GGA-PBE run on intermetallic Nd₃Mg₁₃ (R3m, No. 160) finished: density ρ = 3.00 g/cc, formation energy ΔEcp relative to the most competing phases = 53 meV per atom, DOS at EF = 0.81 per eV per atom
r²SCAN run on UO3 (Fm-3m) finished: density ρ = 12.30 g/cc, atomization energy per atom = 6.02 eV atom⁻¹ [lab value: UO3 (γ): density = 8.02 g/cm³]
GGA-PBE run on PbO2 (P42/nmc) finished: density ρ = 9.66 g/cc, formation energy ΔEcp relative to the most competing phases = 53 meV per atom, atomization energy per atom = 3.80 eV atom⁻¹, DOS at EF = 0.05 per eV per atom [lab value: PbO2 (P42/mnm): cohesive energy = 970.7 kJ/mol (298 K); PbO2 (plattnerite, P42/mnm): density = 9.64 g/cm³]
r²SCAN run on LuYF6 (P-6m2) finished: density ρ = 6.95 g/cc, formation energy ΔEcp relative to the most competing phases = 83 meV per atom, atomization energy per atom = 6.07 eV atom⁻¹
r²SCAN run on YbNiB4 (Pbam) finished: density ρ = 8.20 g/cc, formation energy ΔEcp relative to the most competing phases = 32 meV per atom, atomization energy per atom = 5.76 eV atom⁻¹, DOS at EF = 0.42 per eV per atom
GGA-PBE run on intermetallic Ti₃Rh (Fm3̄m, No. 225) finished: density ρ = 6.50 g/cc, formation energy ΔEcp relative to the most competing phases = 102 meV per atom, atomization energy per atom = 5.76 eV atom⁻¹, DOS at EF = 0.99 per eV per atom
r²SCAN+rVV10 run on germanium difluoride (P2₁2₁2₁, No. 19) finished: density ρ = 4.02 g/cc, formation energy ΔEcp relative to the most competing phases = 21 meV per atom, atomization energy per atom = 4.15 eV atom⁻¹ [lab value: density = 3.64 g/cm³ (orthorhombic, 298 K), cohesive energy = 4.19 eV per atom (heats of formation)]
r²SCAN+U run on Li2CrO3 (P21/m) finished: density ρ = 3.19 g/cc, formation energy ΔEcp relative to the most competing phases = 16 meV per atom
r²SCAN+U+rVV10 run on CsFeGeO4 (P63) finished: density ρ = 4.33 g/cc, formation energy ΔEcp relative to the most competing phases = 10 meV per atom
r²SCAN run on intermetallic LaY₂Ni₉ (R3̄m, No. 166) finished: density ρ = 8.09 g/cc, formation energy ΔEcp relative to the most competing phases = 5 meV per atom, atomization energy per atom = 4.82 eV atom⁻¹, DOS at EF = 0.81 per eV per atom
r²SCAN+U run on calcium silver iron oxide Ca₂AgFeO₆ (P2₁/c, No. 14) finished: density ρ = 4.92 g/cc, formation energy ΔEcp relative to the most competing phases = 94 meV per atom
r²SCAN run on CaUF6 (P21/m) finished: density ρ = 6.33 g/cc, atomization energy per atom = 5.75 eV atom⁻¹